First-principles data

compound	symmetry	theory	remark	result
Mn3CoSb5	Cmc21	r²SCAN+rVV10	the magnetic order is undecided	net spin moment 0.0 Bohr magnetons per atom
TiV2C2	Immm	DFT-r2SCAN	-	bulk modulus 213 GPa